DFT results

We ran PET-MAD-S 1.6 (machine-learned potential) on HfSiO4 (Cmmm) and found that its lowest optical phonon at the zone centre (negative if imaginary) is 150.6 cm⁻¹.
We ran GGA-PBE on brookite TiO2 (Pbca) (+3% equibiaxial strain in (100)) and found that its lowest optical phonon at the zone centre (negative if imaginary) is 68.97 cm⁻¹.
We ran Stillinger-Weber (force field) on Cd4SSeTe2 (Pm) (at 1 GPa) and found that its lowest optical phonon at the zone centre (negative if imaginary) is 56.46 cm⁻¹.
When HfZrN (Cmmm) (-2% uniaxial deformation along [010]) is calculated with GGA-PBEsol, the lowest optical phonon at the zone centre (negative if imaginary) is 34.52 cm⁻¹.
We ran GGA-PBEsol on ScAlO3 (C2/m) (-0.8% equibiaxial strain in (001)) and found that its lowest optical phonon at the zone centre (negative if imaginary) is 108.4 cm⁻¹, its mean electronic relative permittivity is 3.813 and its long-wavelength refractive index (mean over directions) is 1.953.
We ran MACE-MPA-0 (machine-learned potential) on Zn2SeTe (R3m) and found that its lowest optical phonon at the zone centre (negative if imaginary) is 44.63 cm⁻¹.
When PbHfO2S (P4/mmm) (under 3 GPa pressure) is calculated with GGA-PBE, the lowest optical phonon at the zone centre (negative if imaginary) is -155.4 cm⁻¹.
We ran PET-OMat-S (machine-learned potential) on Ti2MnFe (P4/mmm) and found that its lowest optical phonon at the zone centre (negative if imaginary) is 152.4 cm⁻¹.
When Cd5S4Te (R3m) is calculated with PET-MAD-S 1.6 (machine-learned potential), the lowest optical phonon at the zone centre (negative if imaginary) is 25.09 cm⁻¹.
When Al4PBi2Sb (P3m1) is calculated with GGA-PBE, the lowest optical phonon at the zone centre (negative if imaginary) is 27.44 cm⁻¹.
We ran PET-OMAD-S (machine-learned potential) on YScGa2N4 (P4/mmm) and found that its lowest optical phonon at the zone centre (negative if imaginary) is -185.7 cm⁻¹.
We ran MACE-MPA-0+D3(BJ) (machine-learned potential) on CdI2-type SnSe2 and found that its lowest optical phonon at the zone centre (negative if imaginary) is 116.8 cm⁻¹.
When NbVN2 (Pmm2) (-0.8% biaxial strain in the (001) plane) is calculated with r²SCAN, the lowest optical phonon at the zone centre (negative if imaginary) is 262.3 cm⁻¹.
When HfGeO4 (Cmmm) is calculated with GGA-PBE (remark: doubtful), the lowest optical phonon at the zone centre (negative if imaginary) is 137.9 cm⁻¹.
We ran DFT-LDA on 1T-PtSe2 (using the PtS2 cell parameters) (remark: doubtful: it relaxed to a cell whose proportions differ from the given one's by over 8%) and found that its lowest optical phonon at the zone centre (negative if imaginary) is 188.9 cm⁻¹.
We ran DFT-LDA on hexagonal InGaO3 (P63/mmc) and found that its lowest optical phonon at the zone centre (negative if imaginary) is 86.69 cm⁻¹.
When Li2SnF6 (P-31m) (+1% uniaxial deformation along [11-20]) is calculated with r²SCAN, the lowest optical phonon at the zone centre (negative if imaginary) is 177.1 cm⁻¹, the mean electronic relative permittivity is 2.167 and the long-wavelength refractive index (mean over directions) is 1.472.
We ran PET-MAD-S 1.6 (machine-learned potential) on Ga3Al4PAs6 (Cm) and found that its lowest optical phonon at the zone centre (negative if imaginary) is 69.61 cm⁻¹.
We ran r²SCAN on cubic TiH2 and found that its lowest optical phonon at the zone centre (negative if imaginary) is 1112 cm⁻¹.
We ran PET-OMAD-S (machine-learned potential) on NaGaSeTe (P4/mmm) and found that its lowest optical phonon at the zone centre (negative if imaginary) is -102.1 cm⁻¹.
We ran GGA-PBE on HfCrN2 (P4/mmm) and found that its lowest optical phonon at the zone centre (negative if imaginary) is 152.8 cm⁻¹.
When Au2O3I (R-3m) is calculated with SevenNet-0 (machine-learned potential), the lowest optical phonon at the zone centre (negative if imaginary) is -127.5 cm⁻¹.
We ran GGA-PBE on GaAlAsSb (Pmm2) (-3% equibiaxial strain in (001)) and found that its lowest optical phonon at the zone centre (negative if imaginary) is 63.57 cm⁻¹.
When Al3As2Sb (I-4m2) is calculated with PBE+D3(BJ), the lowest optical phonon at the zone centre (negative if imaginary) is 67.86 cm⁻¹.